- Ti(OiPr)4 adsorbed on bare Si0.5Ge0.5(100), with buckled dimers (p(2×2)), associative (non-dissociative) adsorption at 0.41 nm⁻²: r²SCAN+rVV10 (remark: one random arrangement of the alloy) shortest Ti_ads–Ge_surf bond distance 2.77 angstrom, shortest O_ads–Si_surf bond distance 1.77 angstrom, largest change in Ti-O bond length on adsorption 0.277 angstrom, largest change in C-O bond length on adsorption 0.070 angstrom, largest change in C-C bond length on adsorption -0.013 angstrom